compound; symmetry; method; holes' deformation potential [eV]
MgCd4S5; I-4; strained cells' levels (r²SCAN, without spin-orbit coupling); 1.0
NaCl-type BaPo; -; strained cells' levels (r²SCAN, without spin-orbit coupling); 1.6